Calculated properties

| formula | space group | method | remark | result |
|---|---|---|---|---|
| orthorhombic Ca2 In3 Sn3 | Pmmm, No. 47 | r²SCAN | - | formation energy -0.39 eV/atom |
| tetragonal Gd1 N4 S5 U4 | I4/mmm, No. 139 | r²SCAN | - | net magnetic moment 0.15 μB/atom |
| orthorhombic C1 Pt1 Sc3 | Imma, No. 74 | r²SCAN | metallic, and in good metals electrons carry most of the heat | bulk over shear modulus 2.19; longitudinal sound speed 5.46 km/s; transverse sound speed 2.90 km/s; mean sound speed 3.25 km/s; Debye temperature 373 K; minimum lattice thermal conductivity 0.93 W/(m K) |
| monoclinic Cs3 Rb1 Sn2 Zn2 | Pm, No. 6 | r²SCAN | - | distance to the next valence band 0.58 eV |
| triclinic C₁₁H₉AuCl₃N | P1̄, No. 2 | r2SCAN+rVV10 | - | mean Bader basin volume (N) 11.5 Å³; mean Bader basin volume (H) 6.3 Å³; mean Bader basin volume (Au) 19.3 Å³; mean Bader basin volume (C) 11.1 Å³; mean Bader basin volume (Cl) 31.1 Å³ |
| orthorhombic Ga1 Pt2 Si1 | Pmmn, No. 59 | r²SCAN | - | states at the Fermi level 0.32 per eV per atom |
| orthorhombic Ca1 Rh2 Sr2 | Immm, No. 71 | r²SCAN | - | electrons per atom (filled shells, Rh 4d) 9.0; band centre from the Fermi level (filled shells, Rh 4d) -1.49 eV |
| orthorhombic Ga2 In3 Sr3 | Cmcm, No. 63 | r²SCAN | - | electrons per atom (filled shells, In 5s) 1.3; band centre from the Fermi level (filled shells, In 5s) -5.48 eV; electrons per atom (filled shells, In 5p) 2.5; band centre from the Fermi level (filled shells, In 5p) -2.03 eV; electrons per atom (filled shells, Ga 4s) 1.2; band centre from the Fermi level (filled shells, Ga 4s) -6.28 eV |